Relaxed structures from a DFT study of interstitial O near the interface of Al2O3 on Ge(001)

They can include metastable forms and reference structures, such as a clean host or a free molecule. Learned potentials proposed many of the starting structures, and made any amorphous part.

A periodic cell (Al52Ge96H4O91), relaxed in r2SCAN:
243
Lattice="11.3521 0 0 0 11.3521 0 0.9681 0.4424 29.8057" pbc="T T T"
O 8.538 8.751 0.09
Ge 5.028 10.577 0.433
Ge 2.068 1.955 0.531
Ge 4.407 4.221 0.507
Ge 7.489 1.427 0.694
Ge 10.599 4.883 0.733
Ge 1.078 6.548 0.808
Ge 7.475 7.452 0.842
Ge 9.892 9.714 0.881
Ge 3.363 0.322 1.904
Ge 5.985 2.931 1.935
Ge 0.304 3.04 1.92
Ge 3.082 5.747 1.954
Ge 5.841 8.805 1.984
Ge 8.857 5.857 2.109
Ge 0.249 8.475 2.081
Ge 8.784 0.069 2.195
Ge 1.762 10.127 3.227
Ge 4.472 7.261 3.335
Ge 10.29 1.563 3.393
Ge 7.346 4.416 3.377
Ge 4.643 1.596 3.515
Ge 1.765 4.315 3.466
Ge 7.343 10.009 3.546
Ge 10.195 7.235 3.629
Ge 0.368 0.142 4.782
Ge 8.807 2.982 4.789
Ge 5.938 5.861 4.785
Ge 3.089 8.689 4.768
Ge 5.989 0.133 4.92
Ge 3.166 2.953 4.909
Ge 0.321 5.751 4.876
Ge 8.776 8.653 4.978
Ge 1.702 7.25 6.243
Ge 4.523 10.057 6.25
Ge 1.738 1.528 6.291
Ge 7.422 1.571 6.28
Ge 4.563 4.435 6.26
Ge 10.221 4.367 6.261
Ge 7.347 7.207 6.309
Ge 10.257 10.114 6.256
Ge 8.844 0.162 7.695
Ge 0.283 2.958 7.676
Ge 5.979 2.998 7.672
Ge 3.133 5.84 7.668
Ge 8.808 5.788 7.679
Ge 0.278 8.652 7.671
Ge 5.938 8.659 7.686
Ge 3.144 11.461 7.697
Ge 4.564 1.554 9.1
Ge 10.241 1.569 9.127
Ge 1.705 4.402 9.086
Ge 7.41 4.381 9.101
Ge 4.534 7.246 9.098
Ge 10.208 7.226 9.109
Ge 1.702 10.058 9.083
Ge 7.386 10.079 9.09
Ge 6.008 0.167 10.537
Ge 3.091 2.941 10.506
Ge 8.805 2.967 10.535
Ge 5.987 5.828 10.46
Ge 11.647 5.816 10.535
Ge 3.096 8.646 10.495
Ge 8.782 8.65 10.526
Ge 11.673 11.493 10.496
Ge 4.56 4.398 11.813
Ge 10.25 4.35 11.947
Ge 7.344 7.217 11.948
Ge 4.507 10.084 11.865
Ge 10.225 10.118 11.879
Ge 1.684 1.525 11.998
Ge 7.434 1.566 12.012
Ge 1.695 7.274 11.966
Ge 3.172 5.781 13.246
Ge 5.93 3.046 13.301
Ge 8.82 5.783 13.316
Ge 5.863 8.673 13.294
Ge 11.618 8.769 13.343
Ge 3.137 11.436 13.385
Ge 8.948 11.517 13.411
Ge 11.55 2.865 13.453
Ge 1.802 4.314 14.629
Ge 7.348 10.094 14.592
Ge 4.647 1.495 14.718
Ge 4.466 7.213 14.746
Ge 10.184 7.31 14.673
Ge 7.445 4.327 14.768
Ge 1.634 10.159 14.907
Ge 10.117 1.63 15.149
Ge 11.757 5.881 15.81
Ge 6.444 0.495 15.973
Ge 6.25 6.06 15.977
Ge 8.548 8.579 16.017
Ge 3.106 2.794 16.096
Ge 2.765 8.365 16.143
Ge 7.919 2.479 16.37
Ge 0.56 0.437 16.562
O 7.456 7.241 16.663
O 1.478 7.065 16.809
H 11.032 5.188 16.977
O 1.763 1.91 17.078
O 6.37 3.149 17.371
O 9.086 9.51 17.365
H 5.936 11.527 17.367
O 3.56 9.131 17.463
O 3.579 3.547 17.64
O 5.761 5.853 17.708
O 8.69 2.319 18.053
O 11.712 10.99 18.079
O 6.459 9.156 18.178
Al 5.234 4.23 18.39
Al 6.584 7.353 18.528
Al 1.823 3.138 18.558
Al 0.969 6.749 18.564
Al 4.769 9.182 18.677
O 1.671 5.079 18.778
Al 7.034 2.415 18.973
O 11.391 3.044 18.966
Al 8.339 9.374 18.975
O 5.762 1.277 19.201
O 1.255 8.308 19.193
O 10.722 6.199 19.295
O 8.12 7.577 19.376
Al 11.688 9.768 19.378
Al 9.848 2.204 19.532
O 5.041 7.679 19.562
O 6.59 3.956 19.73
O 4.349 4.786 19.823
O 10.046 9.16 19.813
O 4.446 10.399 19.916
Al 11.162 4.571 19.999
O 7.693 10.652 20.037
O 2.479 3.005 20.212
Al 6.013 11.297 20.206
O 8.086 1.882 20.343
Al 2.683 4.916 20.31
Al 9.755 7.428 20.31
O 10.245 0.688 20.556
O 9.739 3.735 20.662
O 1.35 10.688 20.694
Al 5.605 4.432 21.136
O 2.913 6.569 21.06
Al 3.093 10.478 21.084
O 1.023 4.956 21.243
Al 4.481 7.476 21.235
Al 8.513 11.664 21.355
Al 8.383 3.12 21.599
Al 11.606 0.432 21.65
O 5.621 6.132 21.715
O 11.113 7.384 21.666
O 8.753 6.953 21.808
Al 2.711 2.389 21.864
Al 1.332 6.613 21.857
O 3.446 0.658 22.006
O 3.525 8.988 21.993
O 6.277 11.553 21.974
O 4.554 3.299 22.057
O 6.253 8.518 22.123
O 0.956 1.888 22.321
O 7.24 4.209 22.344
Al 7.059 6.976 22.291
O 8.804 1.677 22.571
O 8.493 10.341 22.687
Al 4.914 0.621 23.044
Al 10.028 7.088 23.047
Al 6.759 9.867 23.131
O 11.272 10.878 23.158
O 2.564 3.253 23.49
O 1.53 6.717 23.528
Al 4.286 3.468 23.807
Al 3.851 9.047 23.756
O 5.104 10.398 23.84
O 7.406 6.43 23.96
Al 9.758 10.239 23.976
Al 0.891 2.682 24.052
Al 7.115 4.579 24.109
O 3.669 7.203 24.148
O 10.337 5.765 24.246
O 10.007 8.444 24.174
O 4.831 1.841 24.308
Al 8.863 1.824 24.283
O 10.293 2.879 24.442
O 5.304 4.781 24.523
O 7.376 2.753 24.589
O 5.002 7.905 24.623
O 2.603 10.002 24.648
Al 1.056 10.896 24.558
Al 12.08 5.907 24.733
O 7.161 9.126 24.873
O 9.033 11.563 25.005
O 1.323 1.22 25.053
O 0.876 4.229 25.186
Al 9.916 4.381 25.408
Al 7.646 7.446 25.395
Al 4.903 6.317 25.464
O 11.227 10.056 25.59
O 8.148 4.702 25.694
Al 10.726 8.251 25.943
Al 5.179 1.47 26.048
O 12.026 6.97 26.147
O 6.587 11.734 26.19
Al 6.439 9.978 26.312
O 3.729 0.574 26.45
Al 7.302 3.233 26.35
O 9.056 7.639 26.422
Al 3.265 10.141 26.376
O 6.379 6.812 26.512
O 2.772 3.086 26.657
Al 8.407 11.678 26.747
Al 2.131 1.429 26.756
O 5.647 2.982 26.825
O 3.794 5.866 26.754
O 8.509 2.143 26.949
O 2.814 8.476 26.938
Al 0.921 3.829 26.962
O 4.9 9.626 27.017
O 10.458 4.044 27.059
O 1.712 10.952 27.235
Al 2.156 6.819 27.271
O 7.931 9.967 27.356
Al 11.278 10.564 27.444
O 11.95 2.156 27.496
Al 3.479 4.325 27.624
O 10.001 11.739 27.583
O 10.728 8.899 27.666
Al 10.152 2.268 27.781
O 1.788 5.074 27.873
Al 8.997 8.66 27.961
Al 6.419 6.791 28.307
Al 3.906 8.603 28.439
O 6.285 5.16 28.921
O 8.018 7.452 28.918
H 5.55 10.535 28.886
O 2.627 1.35 28.998
O 2.534 7.34 28.969
Al 2.15 11.03 29.006
O 5.254 7.753 29.083
H 10.979 5.055 29.168
O 11.783 10.793 29.313
O 3.968 3.762 29.378
O 9.633 2.592 29.452
O 3.308 9.904 29.464
O 7.327 0.752 29.677

A periodic cell (Al52Ge96H4O91), relaxed in r2SCAN:
243
Lattice="11.3521 0 0 0 11.3521 0 0.9681 0.4424 29.8057" pbc="T T T"
O 8.517 8.747 0.093
Ge 4.999 10.583 0.431
Ge 4.383 4.251 0.52
Ge 2.044 1.973 0.562
Ge 7.466 1.429 0.693
Ge 10.568 4.889 0.773
Ge 7.445 7.459 0.845
Ge 1.039 6.561 0.876
Ge 9.866 9.715 0.887
Ge 3.345 0.329 1.913
Ge 5.966 2.943 1.931
Ge 0.28 3.046 1.95
Ge 3.062 5.759 1.984
Ge 5.813 8.813 1.989
Ge 8.824 5.871 2.131
Ge 0.214 8.494 2.12
Ge 8.763 0.077 2.198
Ge 1.745 10.139 3.243
Ge 10.269 1.562 3.408
Ge 7.322 4.419 3.389
Ge 4.457 7.271 3.353
Ge 4.628 1.606 3.518
Ge 1.748 4.32 3.488
Ge 7.323 10.014 3.549
Ge 10.163 7.244 3.655
Ge 0.353 0.149 4.796
Ge 8.788 2.986 4.798
Ge 5.92 5.865 4.798
Ge 3.074 8.698 4.781
Ge 5.975 0.141 4.923
Ge 3.153 2.956 4.921
Ge 0.302 5.76 4.89
Ge 8.75 8.664 4.995
Ge 1.726 1.531 6.302
Ge 7.409 1.574 6.287
Ge 4.55 4.438 6.27
Ge 10.207 4.368 6.269
Ge 7.331 7.209 6.321
Ge 1.69 7.256 6.252
Ge 4.512 10.065 6.256
Ge 10.243 10.117 6.266
Ge 8.834 0.167 7.702
Ge 0.273 2.962 7.682
Ge 5.97 3.001 7.678
Ge 3.122 5.844 7.675
Ge 8.798 5.792 7.686
Ge 0.267 8.656 7.679
Ge 5.925 8.664 7.692
Ge 3.135 11.464 7.705
Ge 4.558 1.555 9.105
Ge 10.236 1.569 9.131
Ge 1.698 4.403 9.09
Ge 7.403 4.381 9.105
Ge 4.527 7.248 9.103
Ge 10.202 7.227 9.114
Ge 1.697 10.059 9.088
Ge 7.381 10.081 9.093
Ge 6.005 0.168 10.539
Ge 3.087 2.942 10.507
Ge 8.802 2.967 10.537
Ge 5.983 5.83 10.461
Ge 11.645 5.818 10.537
Ge 3.093 8.646 10.499
Ge 8.778 8.652 10.527
Ge 11.67 11.494 10.499
Ge 4.558 4.396 11.811
Ge 10.249 4.35 11.944
Ge 7.346 7.217 11.948
Ge 4.508 10.082 11.865
Ge 10.227 10.114 11.879
Ge 1.685 1.523 11.998
Ge 7.437 1.562 12.011
Ge 1.697 7.272 11.967
Ge 3.175 5.779 13.245
Ge 5.935 3.045 13.292
Ge 8.825 5.782 13.311
Ge 5.867 8.672 13.294
Ge 11.623 8.766 13.342
Ge 11.552 2.866 13.447
Ge 3.141 11.434 13.383
Ge 8.95 11.51 13.41
Ge 1.805 4.31 14.625
Ge 7.357 10.083 14.596
Ge 4.662 1.49 14.706
Ge 4.477 7.207 14.742
Ge 10.197 7.301 14.669
Ge 7.453 4.322 14.756
Ge 1.644 10.15 14.903
Ge 10.132 1.622 15.137
Ge 11.765 5.873 15.817
Ge 6.457 0.491 15.965
Ge 6.265 6.054 15.971
Ge 8.565 8.564 16.013
Ge 3.12 2.787 16.075
Ge 2.777 8.354 16.139
Ge 7.941 2.472 16.347
Ge 0.578 0.435 16.544
O 7.487 7.215 16.66
O 1.496 7.052 16.811
H 11.039 5.185 16.986
O 1.791 1.892 17.061
O 6.394 3.155 17.346
O 9.119 9.482 17.364
H 5.939 11.528 17.356
O 3.582 9.116 17.454
O 3.587 3.547 17.622
O 5.768 5.851 17.699
O 8.717 2.322 18.031
O 11.712 10.996 18.062
O 6.483 9.132 18.155
Al 5.252 4.221 18.373
Al 1.86 3.133 18.541
Al 6.607 7.335 18.529
Al 0.995 6.758 18.575
Al 4.795 9.166 18.662
O 1.683 5.083 18.802
O 11.432 3.039 18.931
Al 7.066 2.423 18.952
Al 8.359 9.354 18.966
O 5.785 1.29 19.16
O 1.276 8.327 19.171
O 10.759 6.201 19.32
O 8.142 7.563 19.383
Al 11.696 9.777 19.361
Al 9.891 2.192 19.495
O 5.073 7.678 19.568
O 6.608 3.956 19.703
O 4.365 4.764 19.807
O 10.066 9.15 19.822
O 4.466 10.4 19.886
Al 11.235 4.564 19.994
O 7.698 10.64 20.005
O 2.491 3 20.201
Al 6.025 11.31 20.164
O 8.114 1.884 20.322
Al 2.715 4.92 20.324
Al 9.793 7.424 20.319
O 10.251 0.658 20.507
O 9.816 3.706 20.644
O 1.353 10.692 20.672
Al 3.098 10.489 21.04
Al 5.623 4.41 21.111
O 2.975 6.572 21.081
O 1.074 4.96 21.271
Al 4.545 7.497 21.258
Al 8.5 11.651 21.328
Al 11.588 0.41 21.629
Al 8.473 3.091 21.581
O 5.67 6.103 21.677
O 11.188 7.374 21.715
Al 2.681 2.359 21.84
O 8.786 6.981 21.818
Al 1.417 6.604 21.928
O 6.313 11.598 21.918
O 3.465 0.663 21.96
O 3.507 9.014 21.974
O 4.586 3.283 22.055
O 6.22 8.481 22.129
O 0.939 1.858 22.296
O 7.373 4.226 22.294
Al 7.081 6.952 22.276
O 8.878 1.636 22.545
O 8.473 10.312 22.663
Al 4.953 0.687 22.985
Al 10.059 7.098 23.047
Al 6.75 9.842 23.124
O 11.253 10.874 23.151
O 2.527 3.225 23.447
O 1.754 6.693 23.592
Al 3.825 9.225 23.714
Al 4.233 3.467 23.79
O 5.135 10.458 23.785
Al 9.742 10.222 23.943
Al 0.88 2.679 24.03
Al 7.326 4.547 24.046
O 7.383 6.41 23.953
O 10.412 5.777 24.209
O 10.001 8.444 24.176
O 4.78 1.823 24.306
Al 8.928 1.791 24.261
O 4.505 5.3 24.326
O 10.338 2.874 24.399
O 7.461 2.722 24.541
O 5.614 4.333 24.615
O 4.376 7.897 24.574
O 2.574 10.102 24.639
Al 1.016 10.94 24.569
Al 0.802 5.93 24.73
O 7.112 9.093 24.841
O 9.052 11.533 24.986
O 1.303 1.254 25.069
O 0.854 4.244 25.21
Al 10.023 4.376 25.394
Al 7.616 7.437 25.38
O 8.249 4.683 25.648
Al 4.719 6.619 25.601
O 11.233 10.048 25.602
Al 10.702 8.255 25.942
Al 5.191 1.454 26.038
O 12.006 6.984 26.148
O 6.59 11.697 26.139
Al 7.341 3.214 26.296
Al 6.409 9.953 26.289
O 9.025 7.627 26.41
Al 3.236 10.154 26.372
O 3.725 0.593 26.477
O 6.297 6.904 26.497
O 2.758 3.14 26.715
Al 8.4 11.654 26.721
Al 2.133 1.456 26.772
O 8.54 2.116 26.898
O 5.736 2.899 26.859
O 3.731 5.98 26.906
Al 0.904 3.832 26.994
O 2.719 8.535 27.013
O 4.865 9.61 27
O 10.453 4.029 27.073
O 1.696 10.986 27.249
O 7.906 9.946 27.334
Al 2.064 6.876 27.353
Al 11.273 10.549 27.45
O 11.942 2.153 27.513
O 9.985 11.712 27.587
Al 3.394 4.407 27.704
O 10.701 8.884 27.667
Al 10.143 2.246 27.779
O 1.706 5.112 27.922
Al 8.97 8.652 27.953
Al 6.362 6.835 28.317
Al 3.843 8.639 28.486
O 6.223 5.202 28.914
O 7.976 7.464 28.916
H 5.535 10.542 28.88
O 2.601 1.379 29.026
O 2.465 7.389 29.037
Al 2.127 11.059 29.018
O 5.206 7.794 29.108
H 10.948 5.059 29.209
O 11.766 10.777 29.319
O 9.606 2.583 29.441
O 3.922 3.805 29.415
O 3.291 9.952 29.512
O 7.312 0.743 29.687

A periodic cell (Al52Ge96H4O91), relaxed in r2SCAN:
243
Lattice="11.3521 0 0 0 11.3521 0 0.9681 0.4424 29.8057" pbc="T T T"
O 8.507 8.728 0.079
Ge 4.959 10.589 0.187
Ge 4.385 4.208 0.503
Ge 2.077 1.908 0.577
Ge 7.48 1.421 0.67
Ge 10.532 4.845 0.816
Ge 1.006 6.493 0.927
Ge 7.399 7.485 0.887
Ge 9.853 9.704 0.892
Ge 3.41 0.27 1.924
Ge 5.97 2.916 1.934
Ge 0.281 2.995 1.945
Ge 3.068 5.722 1.993
Ge 5.736 8.88 1.961
Ge 8.796 5.879 2.145
Ge 0.218 8.484 2.118
Ge 8.74 0.06 2.204
Ge 1.748 10.149 3.246
Ge 4.473 7.265 3.345
Ge 10.258 1.537 3.414
Ge 7.308 4.408 3.396
Ge 4.605 1.609 3.533
Ge 1.74 4.288 3.491
Ge 7.295 9.991 3.546
Ge 10.158 7.246 3.658
Ge 0.342 0.131 4.807
Ge 8.783 2.976 4.798
Ge 5.91 5.855 4.806
Ge 3.071 8.686 4.772
Ge 5.97 0.143 4.92
Ge 3.153 2.962 4.946
Ge 0.301 5.755 4.883
Ge 8.745 8.668 5
Ge 1.689 7.254 6.25
Ge 1.72 1.525 6.305
Ge 7.402 1.57 6.291
Ge 4.545 4.444 6.292
Ge 10.204 4.365 6.264
Ge 7.328 7.206 6.32
Ge 4.508 10.061 6.25
Ge 10.236 10.113 6.281
Ge 8.83 0.171 7.709
Ge 0.272 2.964 7.682
Ge 5.969 3.002 7.685
Ge 8.798 5.792 7.684
Ge 3.119 5.856 7.686
Ge 0.27 8.654 7.682
Ge 5.925 8.667 7.69
Ge 3.135 11.462 7.704
Ge 4.556 1.557 9.107
Ge 10.235 1.575 9.134
Ge 1.696 4.409 9.091
Ge 7.404 4.385 9.108
Ge 10.203 7.228 9.114
Ge 4.527 7.26 9.109
Ge 1.7 10.061 9.09
Ge 7.377 10.086 9.096
Ge 6.005 0.176 10.543
Ge 3.089 2.951 10.506
Ge 8.806 2.977 10.54
Ge 5.987 5.842 10.461
Ge 11.649 5.826 10.54
Ge 3.099 8.66 10.508
Ge 8.783 8.661 10.524
Ge 11.677 11.504 10.498
Ge 4.559 4.411 11.809
Ge 10.254 4.361 11.945
Ge 7.349 7.232 11.945
Ge 4.511 10.098 11.876
Ge 10.235 10.122 11.874
Ge 1.688 1.536 12
Ge 7.439 1.573 12.012
Ge 1.701 7.284 11.971
Ge 3.182 5.795 13.25
Ge 5.938 3.065 13.289
Ge 8.833 5.802 13.304
Ge 5.878 8.69 13.296
Ge 11.632 8.783 13.346
Ge 11.561 2.885 13.45
Ge 3.146 11.456 13.389
Ge 8.96 11.518 13.402
Ge 1.81 4.331 14.635
Ge 7.369 10.103 14.598
Ge 4.666 1.517 14.709
Ge 7.459 4.348 14.745
Ge 4.489 7.226 14.743
Ge 10.204 7.317 14.668
Ge 1.653 10.171 14.911
Ge 10.145 1.628 15.127
Ge 11.772 5.899 15.827
Ge 6.477 0.527 15.95
Ge 6.275 6.074 15.974
Ge 8.581 8.583 16.015
Ge 3.126 2.813 16.086
Ge 2.794 8.379 16.142
Ge 7.982 2.504 16.317
Ge 0.586 0.454 16.558
O 7.504 7.233 16.676
O 1.501 7.085 16.822
H 11.049 5.216 17.002
O 1.794 1.923 17.081
O 6.427 3.255 17.326
H 5.95 11.52 17.322
O 9.155 9.484 17.373
O 3.589 9.133 17.471
O 3.592 3.58 17.634
O 5.757 5.901 17.703
O 8.749 2.393 18.008
O 6.502 9.165 18.147
O 11.728 11.024 18.085
Al 5.255 4.265 18.365
Al 6.638 7.37 18.506
Al 1.866 3.159 18.551
Al 1.012 6.795 18.581
Al 4.818 9.197 18.659
O 1.693 5.117 18.814
Al 7.099 2.509 18.907
O 11.44 3.082 18.965
Al 8.388 9.391 18.97
O 5.81 1.369 19.054
O 1.3 8.355 19.198
O 10.78 6.244 19.344
O 8.155 7.601 19.402
Al 11.719 9.804 19.377
Al 9.892 2.245 19.51
O 5.103 7.711 19.57
O 6.629 4.02 19.707
O 4.373 4.786 19.822
O 10.089 9.177 19.849
O 4.5 10.444 19.884
Al 11.244 4.606 20.015
O 7.714 10.698 19.966
Al 6.05 11.4 20.066
O 2.505 3.029 20.215
O 8.141 1.972 20.288
Al 2.719 4.949 20.323
Al 9.806 7.453 20.329
O 10.248 0.723 20.53
O 9.814 3.783 20.675
O 1.377 10.723 20.697
Al 3.132 10.521 21.047
Al 5.629 4.429 21.111
O 2.981 6.606 21.08
Al 4.554 7.516 21.233
Al 8.416 0.39 21.33
O 1.093 4.979 21.291
Al 11.585 0.444 21.632
Al 8.447 3.166 21.578
O 5.627 6.115 21.728
O 6.408 0.517 21.752
O 8.812 6.959 21.824
O 11.222 7.393 21.772
O 3.506 0.705 21.944
Al 2.696 2.383 21.85
Al 1.443 6.61 21.962
O 3.562 9.033 22.001
O 4.632 3.271 22.069
O 6.27 8.453 22.14
O 0.967 1.878 22.327
O 7.302 4.259 22.327
Al 7.104 6.907 22.268
O 8.829 1.713 22.551
O 8.471 10.358 22.643
Al 5.074 0.816 22.849
Al 10.067 7.095 23.068
Al 6.851 9.762 23.147
O 11.24 10.886 23.141
O 2.578 3.263 23.468
O 1.847 6.611 23.622
O 5.265 10.542 23.569
Al 3.939 9.343 23.715
Al 4.291 3.471 23.803
Al 9.737 10.239 23.941
Al 0.902 2.684 24.05
O 7.399 6.412 23.965
Al 7.136 4.561 24.094
O 10.424 5.785 24.25
O 9.987 8.448 24.191
Al 8.877 1.825 24.269
O 4.856 1.85 24.268
O 10.303 2.887 24.422
O 5.298 4.808 24.522
O 4.519 7.751 24.529
Al 1.018 10.919 24.54
O 7.379 2.755 24.553
O 2.556 10.037 24.6
Al 0.826 5.899 24.747
O 7.228 9.05 24.813
O 9.017 11.546 24.968
O 1.315 1.225 25.052
O 0.888 4.211 25.203
Al 9.956 4.382 25.401
Al 7.729 7.404 25.393
O 4.728 8.938 25.46
Al 4.963 6.264 25.557
O 11.24 10.049 25.596
O 8.162 4.695 25.68
Al 5.182 1.406 25.983
Al 10.738 8.251 25.961
O 12.064 6.987 26.146
O 6.537 11.598 26.121
Al 7.31 3.203 26.325
Al 6.373 9.821 26.252
O 3.729 0.497 26.37
Al 3.239 10.047 26.363
O 6.364 6.911 26.507
O 9.099 7.566 26.452
O 2.771 3.04 26.683
Al 8.358 11.6 26.709
Al 2.14 1.378 26.762
O 5.664 2.906 26.775
O 3.775 5.833 26.756
O 8.495 2.081 26.883
Al 0.907 3.771 26.975
O 10.45 3.996 27.049
O 2.835 8.454 27.076
Al 2.124 6.789 27.336
O 7.888 9.867 27.297
O 1.726 10.908 27.262
O 11.931 2.09 27.483
O 4.929 9.839 27.451
Al 11.269 10.555 27.458
O 9.948 11.682 27.561
Al 3.444 4.291 27.664
O 10.724 8.887 27.673
Al 10.124 2.209 27.763
O 1.764 5.04 27.869
Al 8.994 8.626 27.996
H 5.152 10.512 28.161
Al 6.38 6.8 28.349
Al 3.743 8.532 28.67
O 6.212 5.143 28.863
O 7.964 7.448 28.94
O 2.637 1.324 29.006
O 2.425 7.276 29.055
O 5.161 7.688 29.121
Al 2.105 11.024 29.056
H 10.991 5.069 29.21
O 11.732 10.809 29.315
O 9.628 2.582 29.421
O 3.943 3.741 29.389
O 7.348 0.772 29.607
O 3.187 9.869 29.631
